Computed values

tetragonal ZnRuLa2C (P4/mmm) by r2SCAN meta-GGA -> lowest-energy plasmon 7.89 eV
tetragonal scandium nickel borocarbide (I4/mmm) by r2SCAN meta-GGA -> lowest-energy plasmon 14.83 eV, spectral width of the hyperbolic regime 0.00 eV